Compound & Symmetry & Case & Theory & Remark & Result & experimental value \\
\hline
monoclinic GeCSe₄ & Cc & - & PW91 & - & volume 28 Å³ per atom & - \\
trigonal CoIr₂Si₆ & P3̄m1 & +2% [11̄00] uniaxial strain & vdW-DF & - & theoretical band gap 0.0 eV & - \\
monoclinic Ta₄WMo₃N₈ & C2/m & under biaxial strain of +1.5% in the (010) plane & r2SCAN & - & volume 11 Å³ per atom & - \\
SO2 & P43212 & - & PBEsol & - & elastic constant C44 2.97 GPa & - \\
orthorhombic Ba₂SrTi₃O₉ & Pmm2 & - & PBE & - & lowest optical phonon at the zone centre (negative if imaginary) -104.9 cm⁻¹ & - \\
TiV2 & Fd-3m & - & optB88-vdW & - & density of states within about 0.2 eV of the Fermi level 2.546 states/eV per atom & - \\
trigonal In₅ScN₆ & P31m & - & GFN1-xTB (tight binding) & - & shear modulus (Hill average) 27.15 GPa; Young's modulus (Hill average) 73.19 GPa; elastic constant C11 133.1 GPa; elastic constant C12 69.55 GPa; elastic constant C13 48.30 GPa; elastic constant C33 125.3 GPa & - \\
K2TaNbO6 & P4/mmm & -0.5% biaxial strain in the (110) plane & PBEsol & - & lowest optical phonon at the zone centre (negative if imaginary) -162.8 cm⁻¹ & - \\
tetragonal MgSnO₂ & P4mm & P = 4 GPa & PBE0@PBE & - & theoretical smallest direct gap 3.108 eV & - \\
orthorhombic Li₂In₃Sn₂Pb & Pmmm & under biaxial strain of +0.75% in the (001) plane & PW91 & - & density of states at the Fermi level 0.440 states/eV per atom; mean in-plane stress, positive in tension 0.126 GPa & - \\
monoclinic Re₂S₃Se & Cm & - & LDA & doubtful: it includes the strain energy of another functional's geometry & formation energy -0.5 eV per atom & - \\
IrNi2AgAl4 & P4/mmm & - & PET-OMat-S (machine-learned potential) & - & elastic constant C44 85.96 GPa & - \\
monoclinic LaCoP₃ & C2/m & - & MACE-MPA-0 (machine-learned potential) & - & volume 21 Å³ per atom & - \\
GeSe & Ibam & - & rev-vdW-DF2 & - & energy relative to the rocksalt structure 102.0 meV/atom & - \\
cubic TiNbC₂ & Fd3̄m & - & MS2 & - & density of states within about 0.4 eV of the Fermi level 0.309 states/eV per atom & - \\
hexagonal close-packed Al & - & P = 4.5 GPa & LDA & - & density of states within about 0.2 eV of the Fermi level 0.407 states/eV per atom; mean Fermi velocity 14.51 10⁵ m/s & - \\
orthorhombic W₃GeSi₅ & Fmm2 & under biaxial strain of +4.5% in the (001) plane & PBEsol & - & volume 15 Å³ per atom & - \\
alpha-Si3N4 & P31c & - & PBE & - & lattice constant a 7.810 Å; lattice constant c 5.660 Å; density 3.116 g/cm³; mean distance to the nearest neighbour 1.740 Å; shortest distance from Si to another atom 1.733 Å & a = 7.8 Å (α, hexagonal), density 3.19 g/cm³ (α) \\
SnS₂ & - & nanosheet, +1% equibiaxial in-plane strain & PBEsol & - & mean electron effective mass 0.37 electron masses & - \\
monoclinic Mg₂GeSnO₆ & Cc & - & r2SCAN & - & lattice constant a 10.94 Å; lattice constant b 9.104 Å; lattice constant c 5.550 Å; density 4.394 g/cm³; mean distance to the nearest neighbour 1.868 Å; β of the conventional cell 113.2 ° & - \\
monoclinic Hf₂VN₃ & P2/m & - & TPSS & doubtful: it includes the strain energy of another functional's geometry & formation energy -1.6 eV per atom & - \\
rhombohedral Cd₂GeSiO₆ & R3 & - & PBEsol & - & volume 11 Å³ per atom & - \\
monoclinic HfTaNb₂C₄ & C2/m & under biaxial strain of -2% in the (001) plane & MACE-MPA-0 (machine-learned potential) & - & volume 11 Å³ per atom & - \\
monoclinic LiAgCuSe₂ & C2/m & - & SevenNet-0 (machine-learned potential) & without LO-TO splitting & highest zone-center phonon frequency 422 cm⁻¹ & - \\